With r²SCAN, we obtain for Ti22N29 in C2/m a formation energy of -1.65 eV/atom.

Calculations on diiron nitride in Pnnm with r²SCAN yield a formation energy of 0.00 eV/atom. Experiment gives Fe2N (phase not stated) a formation enthalpy of -3.762 kJ/mol (298 K).

Calculations on Sc2Rh3Ga9 in C2/c with r²SCAN yield a crystallographic density Dx of 7.74 g/cm3, a signed distance to the hull of all other phases (positive above) of -37 meV per atom, a cohesive energy Ec of 4.27 eV/atom and a density of states at the Fermi energy of 0.31 per eV per atom.

With HSE06, we obtain for Li2MgSiTe4 in Pmn21 a formation energy of -0.75 eV/atom.

Calculations on potassium tetrafluoroaluminate in P4/mbm with GW (G0W0 from r2SCAN) yield a calculated band gap of 12.54 eV.

Calculations on MnCrHfO7 in P-3 with r2SCAN+U+rVV10 (remark: the magnetic order is undecided) yield a total magnetic moment per atom of 0.30 μ_B/atom.

Calculations on GaTaF6 in P42/mcm with r2SCAN+rVV10 yield a V/N of 16.0 Å³ per atom.

With r²SCAN, we obtain for Sr7La5Os4O24 in P1 a crystallographic density Dx of 6.89 g/cm3, a signed distance to the hull of all other phases (positive above) of 36 meV per atom, a cohesive energy Ec of 6.00 eV/atom and a density of states at the Fermi energy of 0.12 per eV per atom.